Computed values

At the r²SCAN level, Pb4CdTe2Se3 (Cm) shows an average distance d_avg from Te to the 6 nearest atoms of 3.205 Å and an average distance d_avg from Se to the 6 nearest atoms of 3.120 Å. According to r²SCAN, K2SnHfTe4 (P2/m) has an average distance d_avg from Te to the 6 nearest atoms of 3.283 Å. At the HSE06 level, Ca6SeTeS4 (C2) shows an average distance d_avg from Te to the 6 nearest atoms of 3.053 Å and an average distance d_avg from S to the 6 nearest atoms of 2.898 Å. At the r²SCAN level, ordered BaYAgS2Te0.5Se0.5 (Amm2) shows an average distance d_avg from Te to the 6 nearest atoms of 3.074 Å. At the r²SCAN level, Y6Sb3Te2Se (C2/m) shows an average distance d_avg from Te to the 6 nearest atoms of 3.112 Å and an average distance d_avg from Se to the 6 nearest atoms of 2.966 Å. According to r²SCAN, MgPb2SnTeS3 (Pm) has an average distance d_avg from Te to the 6 nearest atoms of 3.124 Å and an average distance d_avg from S to the 6 nearest atoms of 2.971 Å. At the HSE06 level, Pb6S2TeSe3 (Cm) shows an average distance d_avg from Te to the 6 nearest atoms of 3.194 Å and an average distance d_avg from Se to the 6 nearest atoms of 3.092 Å. According to r²SCAN, Sc6Se3TeO2 (C2/m) has an average distance d_avg from Te to the 6 nearest atoms of 2.737 Å and an average distance d_avg from O to the 6 nearest atoms of 2.361 Å.